Calculated properties

crystal & symmetry & system & functional & density of states within about 0.2 eV of the Fermi level [states/eV per atom] \\
\hline
V$_2$Mo$_{13}$ & P$\bar{1}$ & (110) surface, 8.3 Å film & DFT-PBEsol & 0.887 \\
NiAl$_5$ & P$\bar{3}$m1 & (10$\bar{1}$0) surface, 7.3 Å film & MS0 & 0.474 \\